DFT results

At the r2SCAN+rVV10 level, C16H14O6 in Pba2, No. 32 shows a nearest-neighbour bond length d(H–O) of 1.00 Å, a nearest-neighbour bond length d(C–H) of 1.08 Å, a nearest-neighbour bond length d(C–O) of 1.23 Å and a dNN(C–C) of 1.38 Å.
According to r²SCAN, ordered RhGa0.2Al0.8 in P4/mmm, No. 123 has a nearest-neighbour bond length d(Rh–Al) of 2.58 Å and a nearest-neighbour bond length d(Rh–Ga) of 2.59 Å.
At the r²SCAN level, La2Pd4GeSb3 in P-4m2, No. 115 shows a nearest-neighbour bond length d(Pd–Ge) of 2.61 Å, a nearest-neighbour bond length d(Pd–Sb) of 2.61 Å and a nearest-neighbour bond length d(La–Sb) of 3.47 Å.
According to r²SCAN, Rb2ReClF5 in I4mm has a nearest-neighbour bond length d(Re–F) of 1.95 Å, a nearest-neighbour bond length d(Re–Cl) of 2.35 Å and a nearest-neighbour bond length d(Rb–F) of 3.12 Å.
According to r²SCAN, SrNi2Cu in R-3m has a nearest-neighbour bond length d(Ni–Cu) of 2.38 Å and a nearest-neighbour bond length d(Sr–Ni) of 2.79 Å.
According to r²SCAN, Mg2Pd3Pt3 in Pmmm has a nearest-neighbour bond length d(Mg–Pd) of 2.77 Å, a nearest-neighbour bond length d(Pd–Pt) of 2.77 Å and a dNN(Pt–Pt) of 2.77 Å.
According to r²SCAN, Sc2Co5ZnSi2 in P4/mbm, No. 127 has a nearest-neighbour bond length d(Co–Si) of 2.24 Å, a nearest-neighbour bond length d(Co–Zn) of 2.55 Å and a nearest-neighbour bond length d(Sc–Si) of 2.62 Å.
According to r2SCAN+rVV10, Tl4SmY3S8 in R-3m, No. 166 has a nearest-neighbour bond length d(Y–S) of 2.75 Å, a nearest-neighbour bond length d(Sm–S) of 2.79 Å and a nearest-neighbour bond length d(Tl–S) of 3.19 Å.